| Formula | Symmetry | Case | Theory | Remark | Result |
|---|---|---|---|---|---|
| Sr6AuN | C2/m | - | HSE06 | - | average DOS within approximately ±0.4 eV of the Fermi level 0.616 states/eV per atom |
| orthorhombic TiMo5PtAl intermetallic | Pmm2 | neutral antisite Al on the Ti sublattice (AlTi), 32-atom supercell | r2SCAN+SOC | - | average DOS within approximately ±0.4 eV of the Fermi level 0.828 states/eV per atom |
| orthorhombic NbCo8 intermetallic | Immm | - | PBEsol | - | average DOS within approximately ±0.4 eV of the Fermi level 1.201 states/eV per atom; spin polarization near the Fermi level -51.89 %; largest atomic spin magnetic moment 1.326 μ_B |
| tetragonal chromium cobalt arsenide (CrCo5As) | P4/mmm | neutral antisite Cr on the As sublattice (CrAs), 28-atom supercell | r²SCAN | doubtful | average DOS within approximately ±0.4 eV of the Fermi level 0.946 states/eV per atom; spin polarization near the Fermi level -64.83 %; cell spin magnetic moment 11.68 μ_B; largest atomic spin magnetic moment 2.422 μ_B |
| L12 Pd3Ti | - | Li substitutional on Pd (LiPd), 1-in-24 replacement | LDA | - | average DOS within approximately ±0.4 eV of the Fermi level 1.047 states/eV per atom |
| orthorhombic cerium silicide (Ce2Si7) | Cmmm | Ga substitutional on Si (GaSi) (4-fold site), 1-in-28 replacement | r²SCAN | - | average DOS within approximately ±0.4 eV of the Fermi level 0.948 states/eV per atom |
| tetragonal La2ScPt4Ga3 intermetallic | P-4m2 | - | r2SCAN+SOC | - | average DOS within approximately ±0.4 eV of the Fermi level 0.631 states/eV per atom |
| ZrTi2TaN4 | P2/m | V substituting for Ta, 1 in 4 | HSEsol | - | average DOS within approximately ±0.4 eV of the Fermi level 0.288 states/eV per atom; spin polarization near the Fermi level -4.38 %; largest atomic spin magnetic moment 1.936 μ_B |